[r2SCAN-D4/SMD//B3LYP-D4] HF-mediated Si–N bond breaking with H3O⁺ participation in the Si(NHSiH3)2(NH2)-NH2 cluster model of SiN_x in aqueous media, associative (A) path, second alternative to the lowest found, 3 added explicit waters, 1 M preassembled etchant (remark: this method missed its lab check; rough, as a constrained structure stands in for a saddle; ωB97M-V's Si-N barriers are far below those from measured etch rates): ΔG‡(25 °C, largest rise from reactants or any earlier minimum) = 38.0 kJ/mol